PbSi<sub>5</sub> (P3m1, No. 156), -1.2% axial strain in the [0001] direction / MACE-MPA-0 (machine-learned potential) / strain energy 1.052 meV per atom / uniaxial tensile stress (negative in compression) -1.195 GPa
wurtzite ZnO (P63mc), +0.75% uniaxial strain along [11-20] / Tersoff (force field) / strain energy 0.218 meV per atom / uniaxial tensile stress (negative in compression) 0.683 GPa